DFT (r2SCAN) gives a Zn atom (bonded to 4 O; 3.97 Å from the defect) at an O vacancy (charge +2; the missing O was bonded to 1 In, 1 Ga and 2 Zn; nearest metals Ga at 2.4 Å, In at 2.5 Å, Zn at 2.5 Å, Zn at 2.8 Å and Ga at 3.2 Å) in amorphous InGaZnO4 of low density (5.53 g/cm³) (remark: such values missed their lab check; a learned potential made the glass; the sign means little, as η is near 1) a ⁶⁷Zn quadrupole coupling C_Q (eQV_zz/h) of 16.2 MHz and a ηQ of 0.91.